Simulation summary

According to r²SCAN ΔSCF on r²SCAN+rVV10 geometries, a surface Mo atom (bonded to O and 10 Mo, and to C of the adsorbate; 1.1 Å below the adsorbate-free surface's top heavy atom) beside intact adsorbed CF2 on Mo(110)-(2×1) with 0.5 ML of O in threefold hollow sites (adsorbate coverage of 0.89 per nm²) (remark: its lab check passed, but had no case like this) has a Mo 3d5/2 BE (vs. E$_{F}$, one-point calibration to experiment) of 227.99 eV, a ΔBE(Mo 3d5/2) vs. the substrate peak of 0.09 eV, an initial-state part of BE(Mo 3d5/2) − BE(substrate Mo 3d5/2) of 0.12 eV and a relaxation contribution to the Mo 3d5/2 chemical shift with respect to the substrate peak of -0.03 eV.

According to r²SCAN ΔSCF, a Ga atom (with a share of the trapped electrons; neighbours O at 1.91, 1.92 and 1.93 Å; nearest metal Ga at 2.57 Å; 1.44 Å from the defect) at an O vacancy (charge 0; the missing O was bonded to 1 In and 2 Ga; nearest metals Ga at 1.4 Å, Ga at 1.5 Å, In at 3.3 Å, In at 3.4 Å and Ga at 3.5 Å) in amorphous In-Ga-Zn oxide (In:Ga:Zn = 1:2:1) (remark: not checked against measurements; a learned potential made the glass; includes a lasting rearrangement of the glass) has a ΔBE(Ga 2p) relative to the Ga mean in the defect-free film of -0.20 eV.